DFT results

amorphous Ti55Ta30Cu15 (at.%) was studied in DFT (r2SCAN) (remark: a learned potential made the glass; some cells are partly ordered; this method failed its lab check), where its total thermal conductivity κ_tot at 600 K equals 9.75 W/(m K).

Within r2SCAN+rVV10, amorphous (SiO2)0.605(Al2O3)0.163(GeO2)0.233 (remark: a learned potential made the glass) is found to have an electronic dielectric constant of 2.33 and a static relative permittivity of 4.95.